First-principles data

compound	symmetry	method	remark	DOS within ~0.2 eV of EF [states/eV per atom]
Sr₂PbGeO₆	P4/mmm	DFT-PBEsol	doubtful	0.068